Mg11HgAs8 (C2), temperature: 300 by r2SCAN+rVV10 -> isotope-pure κph at room temperature, averaged over directions (BTE, r2SCAN) 1.08 W/(m K), fractional four-phonon contribution to the inverse lifetime of heat-carrying phonons at room temperature from Boltzmann transport theory at the r2SCAN level 13.8 %, thermal-conductivity-weighted median phonon mean free path at room temperature from r2SCAN BTE calculations 51.6 nm
WMo3Se8 (P63/mmc), temperature: 300 by r2SCAN+rVV10 -> isotope-pure κph at room temperature, averaged over directions (BTE, r2SCAN) 28.85 W/(m K), fractional four-phonon contribution to the inverse lifetime of heat-carrying phonons at room temperature from Boltzmann transport theory at the r2SCAN level 1.4 %, thermal-conductivity-weighted median phonon mean free path at room temperature from r2SCAN BTE calculations 170.3 nm
BN (R-3m), temperature: 300 by r2SCAN+rVV10 -> isotope-pure κph at room temperature, averaged over directions (BTE, r2SCAN) 256.03 W/(m K), fractional four-phonon contribution to the inverse lifetime of heat-carrying phonons at room temperature from Boltzmann transport theory at the r2SCAN level 4.8 %, thermal-conductivity-weighted median phonon mean free path at room temperature from r2SCAN BTE calculations 109.8 nm
WMoS4 (R-3m), temperature: 300 by r2SCAN+rVV10 -> isotope-pure κph at room temperature, averaged over directions (BTE, r2SCAN) 128.15 W/(m K), fractional four-phonon contribution to the inverse lifetime of heat-carrying phonons at room temperature from Boltzmann transport theory at the r2SCAN level 3.7 %, thermal-conductivity-weighted median phonon mean free path at room temperature from r2SCAN BTE calculations 292.5 nm
Be38HfLi4Lu2Pt9 (Imm2), temperature: 300 by r²SCAN -> isotope-pure κph at room temperature, averaged over directions (BTE, r2SCAN) 5.86 W/(m K), fractional four-phonon contribution to the inverse lifetime of heat-carrying phonons at room temperature from Boltzmann transport theory at the r2SCAN level 4.1 %, thermal-conductivity-weighted median phonon mean free path at room temperature from r2SCAN BTE calculations 96.5 nm
In4S3 (Pnnm), temperature: 300 by r²SCAN -> isotope-pure κph at room temperature, averaged over directions (BTE, r2SCAN) 0.70 W/(m K), fractional four-phonon contribution to the inverse lifetime of heat-carrying phonons at room temperature from Boltzmann transport theory at the r2SCAN level 20.5 %, thermal-conductivity-weighted median phonon mean free path at room temperature from r2SCAN BTE calculations 8.6 nm
Lu2Si2O7 (P41212), temperature: 300 by r²SCAN -> isotope-pure κph at room temperature, averaged over directions (BTE, r2SCAN) 6.63 W/(m K), fractional four-phonon contribution to the inverse lifetime of heat-carrying phonons at room temperature from Boltzmann transport theory at the r2SCAN level 3.7 %, thermal-conductivity-weighted median phonon mean free path at room temperature from r2SCAN BTE calculations 62.1 nm
CdMg6O7 (R-3m), temperature: 300 by r²SCAN -> isotope-pure κph at room temperature, averaged over directions (BTE, r2SCAN) 15.67 W/(m K), fractional four-phonon contribution to the inverse lifetime of heat-carrying phonons at room temperature from Boltzmann transport theory at the r2SCAN level 9.6 %, thermal-conductivity-weighted median phonon mean free path at room temperature from r2SCAN BTE calculations 13.3 nm
BeS3Si (P42/mnm), temperature: 300 by r²SCAN -> isotope-pure κph at room temperature, averaged over directions (BTE, r2SCAN) 18.65 W/(m K), fractional four-phonon contribution to the inverse lifetime of heat-carrying phonons at room temperature from Boltzmann transport theory at the r2SCAN level 6.1 %, thermal-conductivity-weighted median phonon mean free path at room temperature from r2SCAN BTE calculations 70.6 nm
MgAl2As2Se (Pmn21), temperature: 300 by r2SCAN+rVV10 -> isotope-pure κph at room temperature, averaged over directions (BTE, r2SCAN) 21.04 W/(m K), fractional four-phonon contribution to the inverse lifetime of heat-carrying phonons at room temperature from Boltzmann transport theory at the r2SCAN level 16.7 %, thermal-conductivity-weighted median phonon mean free path at room temperature from r2SCAN BTE calculations 108.5 nm
C6LiSi6 (P3m1), temperature: 300 by r²SCAN -> isotope-pure κph at room temperature, averaged over directions (BTE, r2SCAN) 99.14 W/(m K), fractional four-phonon contribution to the inverse lifetime of heat-carrying phonons at room temperature from Boltzmann transport theory at the r2SCAN level 7.6 %, thermal-conductivity-weighted median phonon mean free path at room temperature from r2SCAN BTE calculations 85.6 nm
As2Pt13S24 (C2/m), temperature: 300 by r²SCAN -> isotope-pure κph at room temperature, averaged over directions (BTE, r2SCAN) 43.65 W/(m K), fractional four-phonon contribution to the inverse lifetime of heat-carrying phonons at room temperature from Boltzmann transport theory at the r2SCAN level 6.4 %, thermal-conductivity-weighted median phonon mean free path at room temperature from r2SCAN BTE calculations 168.0 nm